First-principles data

According to PBE, tetragonal PbMg (P4/mmm) has a density of states within about 0.2 eV of the Fermi level of 0.449 states/eV per atom and a mean Fermi velocity of 11.99 10⁵ m/s.
At the PBE level, a freestanding sheet of NbSSe (in-plane uniaxial ε = +3%, ⊥ shortest lattice translation) shows a density of states within about 0.2 eV of the Fermi level of 0.916 states/eV per atom, an energy relative to the unstrained cell of 8.244 meV/atom and a uniaxial stress, positive in tension of 2.511 N/m.
At the PBE level, rhombohedral Ti₂Al₃ (R-3m) (remark: doubtful) shows a density of states within about 0.2 eV of the Fermi level of 0.737 states/eV per atom.
At the PBE level, orthorhombic Zn₃Cd (Pmm2) (+1.6% strain applied along the [010] axis) shows a density of states within about 0.2 eV of the Fermi level of 0.285 states/eV per atom, a mean Fermi velocity of 10.74 10⁵ m/s, an energy relative to the unstrained cell of 1.236 meV/atom and a uniaxial stress, positive in tension of 1.379 GPa.
At the PBE level, hexagonal SnSi₂ (P6/mmm) shows a density of states within about 0.2 eV of the Fermi level of 0.561 states/eV per atom, a mean Fermi velocity of 10.87 10⁵ m/s and an energy relative to the I-4m2 structure of 283.5 meV/atom.
At the r2SCAN level, tetragonal bismuth (P4/nmm) (at p = 3 GPa) shows a density of states within about 0.2 eV of the Fermi level of 0.532 states/eV per atom and a mean Fermi velocity of 14.31 10⁵ m/s.
At the rSCAN level, hexagonal ScY (P-6m2) (-0.75% strain applied along the [0001] axis) shows a density of states within about 0.2 eV of the Fermi level of 1.753 states/eV per atom and a mean Fermi velocity of 2.797 10⁵ m/s.
According to PBE, hexagonal PdLuGe (P6₃mc) has a density of states within about 0.2 eV of the Fermi level of 0.688 states/eV per atom.